Calculated properties

1. initially bare Ni(110), after adsorbing 1.5 H per nm², 0.68 nm² cell: r2SCAN+rVV10 (remark: from a provisional projection; its electronic state is in doubt) initial-state average ICOHP of the back bonds to Ni left unbroken, for surface Ni that gains 1 added H neighbors -1.12 eV, final-state average ICOHP of the unbroken back bonds to Ni of surface Ni atoms having 1 added H neighbors -1.02 eV